DFT results

crystal	symmetry	theory	bulk modulus K [GPa]
Ir₃Se₈	R-3	r2SCAN meta-GGA	96
Y₂Rh₅B₄	Fmmm	r2SCAN meta-GGA	200